Simulation summary

Within r2SCAN+rVV10, TaN(100) slab (cubic polymorph), initially bare, with Cl surface coverage of 7.8 atoms per square nanometre (cell area 0.77 nm²) (remark: from a provisional projection; r2SCAN+rVV10's magnetism here may be an artefact; the starting surface has a lower form) is found to have an arithmetic mean of the Cl-Ta ICOHP over added Cl atoms bonded to 1 Ta of -5.63 eV and an ICOBI_avg (Cl–Ta) for added Cl with 1 Cl–Ta bonds of 0.93.